| Formula | Space group | Theory | Result |
|---|---|---|---|
| natroxalate (Na₂C₂O₄) | - | hybrid DFT (HSE06) | electronic permittivity 2.19; lowest optical vibration at Γ 62 cm⁻¹; highest vibration at Γ, with the longitudinal shift 1790 cm⁻¹ |
| TaI₃Br₂ | No. 194 | DFT (r2SCAN) | electronic permittivity 3.96 |
| RbNa2As | Fm-3m | DFT (r2SCAN) | electronic permittivity 6.67; lowest optical vibration at Γ 86 cm⁻¹; highest vibration at Γ, with the longitudinal shift 171 cm⁻¹ |
| VPbF₇ | No. 6 | r2SCAN+U | electronic permittivity 3.29; lowest optical vibration at Γ 40 cm⁻¹; highest vibration at Γ, with the longitudinal shift 779 cm⁻¹ |